optB88-vdW//rev-vdW-DF2 predicts that NbCl₅ adsorbed on Cl-precovered (7.8 nm⁻²) Si-terminated NbSi₂(101̄2) (lateral cell area: 1.53 nm²) (remark: the same calculation in rev-vdW-DF2 missed its lab check on clean surfaces; the surface itself rearranges; the layer has a lower arrangement that the search missed) has an adsorption energy (negative if bound) of -0.62 eV. rev-vdW-DF2 predicts that the band of the rock of CH3 bonded to two Rh (the lower in wavenumber of 2 such; one mode per cell) at the reacting site after the step AlMe3 → AlMe2* + Me* on adsorbate-free Rh(111) (A_cell = 1.0 nm²) (remark: such values missed their lab check in r2SCAN+rVV10; the product may have lower forms) has a harmonic wavenumber of 649 cm-1. rev-vdW-DF2 gives the reaction ZrCp2Cl* + Al(CH3)3Cl* → Zr(CH3)Cp2Cl* + Al(CH3)2Cl* on Al-terminated D023-ZrAl3(110) (remark: this method missed its lab check; a lower minimum lies just before the saddle; only an estimate, as no saddle converged) an activation barrier from the separately adsorbed reactants of 1.14 eV. r2SCAN+rVV10 predicts that the ligand transfer O* + COF2 → O-COF* + F*, which hands F to a top Sn atom (originally bonded to 5 O) on adsorbate-free rutile-type SnO₂(110) (A = 1.29 nm² per surface cell) (remark: not checked against measurements; a barrierless path may exist; a higher saddle may lie on the way; sensitive to the slab's thickness; the saddle covers only a later part of the step; the saddle covers only part of the step) has a reverse barrier of 1.70 eV. HSE06 hybrid DFT predicts that beryllium at the boron position neighboring beryllium at the boron position in c-BN (most stable geometry for each charge state) (remark: the pair may not be bound; not checked against measurements) has a transition level above valence band (-1/-2) of 1.34 eV, a pressure coefficient of the transition level's height above the valence band (-1/-2) of 2 meV/GPa and a pressure coefficient of the transition level's depth below the conduction band (-1/-2) of 1 meV/GPa. r2SCAN-D4//ωB97X-D3(BJ) predicts that the reaction of SnCl₂ with HI to form SnClI and HCl in the gas phase (remark: the same calculation in ωB97M-V missed its lab check on activation energies; the saddle lies below the separated products) has an activation enthalpy at 298 K (from separated reactants, singlet path) of -30.1 kJ/mol. r2SCAN+rVV10 gives the reaction Al-O + HCl → Al-Cl + H-O of one molecule with one Al-O bond in Al₃O₃N (amorphous) (at one 1.83 Å bond picked as typical, with the attacked Al bonded to 4 O and 1 N, and the leaving O to 3 Al at angles of 114° and 129° to the bond, in the product) (remark: a learned potential made the glass; other bonds change too; the molecule falls apart with no barrier; the attacked bond doesn't fully break) a distance from the attacked Al to the leaving O of 2.08 Å, a distance from the attacked Al to the molecule's Cl of 2.77 Å, a distance from the molecule's Cl to the transferred H of 1.92 Å and a distance from the leaving O to the transferred H of 1.00 Å. r2SCAN meta-GGA gives a Ga dangling bond (backed by three N) near the interface of SiO2 on the polar faces of Al0.25Ga0.75N (0.6 Å into the Al0.25Ga0.75N from interface 1, the metal face, (0001), of Al0.25Ga0.75N against SiO2, total charge 0, reaction: among the atoms of Ga-H + HF, a step that breaks Ga-H and F-H and forms Al-F and H-H) (remark: one path at one site in one model; a more direct path may be much lower; an end point may not be fully relaxed; not checked against measurements) a reverse barrier of 0.69 eV. harmonic transition-state theory on RPBE//rev-vdW-DF2 gives the reaction SiCH3* → CH3* + Si* on Co/Si-terminated CoSi2(110) a log10 of the forward rate constant in s⁻¹ (200 °C) of -5.2, a log10 of the forward rate constant in s⁻¹ (300 °C) of -2.1, a log10 of the forward rate constant in s⁻¹ (400 °C) of 0.1 and a log10 of the backward rate constant in s⁻¹ (300 °C, per site at unit coverages) of 5.4. DD-PBE0 on r2SCAN geometries predicts that nickel interstitial in amorphous MgSiO₃ (average of the lowest-energy sites of the cells) (remark: not checked against measurements; a learned potential made the glass) has a transition level above valence band (+2/+1) of 4.25 eV and a transition level above valence band (+1/-1) of 5.75 eV. r2SCAN meta-GGA predicts that an O atom (bonded to 3 Ga; 2.86 Å from the defect) at an O vacancy holding two H (charge 0; as two H on metals; the missing O was bonded to 3 Ga; nearest metals Ga at 1.9 Å, Ga at 2.3 Å, Ga at 2.7 Å, Ga at 3.0 Å and Ga at 3.3 Å) in amorphous In-Ga-O with In:Ga = 1:2 (remark: such values missed their lab check; a learned potential made the glass; includes a lasting rearrangement of the glass) has a quadrupole coupling C_Q of ¹⁷O of 5.05 MHz and a field-gradient asymmetry η of 0.43. r2SCAN meta-GGA predicts that S on O's site next to a vacancy of Ga in β-Ga2O3 in C2/m (on the Ga site with 4 O neighbours at a mean 1.84 Å and the O site with 3 Ga neighbours at a mean 1.91 Å, net spin 0 μB at charge -1 and 1 μB at charge -2, in a metastable form at charge -1) (remark: the same atoms are lower as another defect; a lower electronic state was found; one charge is never the lowest (negative U); one vibration describes it poorly; the host also self-traps holes; such barriers missed their lab check, and real ones can be far lower) has a classical capture barrier from the configuration-coordinate curves (hole capture at charge -2) of 0.02 eV. optB88-vdW on rev-vdW-DF2 geometries gives an ordered monolayer of the thiol C10H5F17S (R-SH → RS* + ½ H2, R = 1H,1H,2H,2H-perfluorodecyl) on unpassivated tetragonal W₂N(001) slab with the β-Mo₂N structure (molecular coverage 2.73 nm⁻², 1 per periodic cell) (remark: not checked against measurements; noisy by about 0.05 eV) a work function of the uncoated surface of 4.23 eV. ωB97M-V/SMD//B3LYP-D4 gives transition state 1 in the aqueous-phase Sc–O scission of the Sc₂O₃ model cluster ScF₂(H₂O)-OSc(OH)₂(H₂O) by HF (3 further explicit waters, etchant at 1 mol/L, a path on which the metal first binds the new group; at this point: Sc-F forms) a Sc-F Wiberg bond order (forming bond) of 0.10. rev-vdW-DF2 predicts that an ordered monolayer of the carboxylic acid C12H25NO2 (R-COOH → RCOO* + ½ H2, R = 11-aminoundecyl) on clean (110) facet of NiAl (molecular coverage 3.46 nm⁻², 2 per periodic cell) has a number of gauche bonds in the tails of 0 per cell, a mean number of bonds to the surface of 2 per molecule and a mean bond length from the molecule's O to the surface's Al of 1.91 Å. HSE06 at r2SCAN's lattice predicts that carbon at the lanthanum position in hexagonal La₂O₃ (charge +1, at a 4-fold site of O, 4-fold site of O and a 4-fold site of O, C1 symmetry, local vibrational mode: the highest of 6) (remark: its lab check passed, but had no case like this; the structure may be metastable in r2SCAN) has a harmonic wavenumber of 1407 cm-1.